First-principles data

| Formula | Space group | Case | Method | Remark | Result |
|---|---|---|---|---|---|
| tetragonal AgNb | P4/nmm | - | PBEsol | - | bulk elastic modulus 151 GPa |
| C2H6Zn | P21/c | at 2 GPa | DD-r2SCANH | - | calculated smallest direct gap 7.151 eV |
| Zr4Ti4CdAg3 | I4mm | - | r²SCAN | - | formation energy per atom -0.06 eV/atom |
| Cs2ThI6 | Fm-3m | - | HLE16 | doubtful | direction-averaged hole mass mh (harmonic mean) 1.780 m_e |
| tetragonal Pd3Y2Mg | P4/mmm | - | r²SCAN | doubtful: the k-mesh, or the interpolation on it, may be too coarse | a-axis length 3.413 Å; unit cell dimension c 10.11 Å |
| tetragonal Hg4SSeTe2 | I-4 | - | N12 | - | mean atomic volume 31.3 Å³/atom |
| monoclinic HgNa2SiSSe3 | Cm | - | r²SCAN | doubtful | direction-averaged hole mass mh (harmonic mean) 0.955 m_e |
| In2CuSb | Amm2 | - | r²SCAN | - | avg. Fermi velocity vF 7.341 10⁵ m/s |